DFT results

## orthorhombic LaNpF₆ in Amm2, No. 38
r2SCAN meta-GGA results
enthalpy of formation: -4.3 eV atom⁻¹